{"formula": "Cs3GaICl5", "sg": "F-43m", "xc": "PBE", "net spin moment [μB per atom]": 0.00}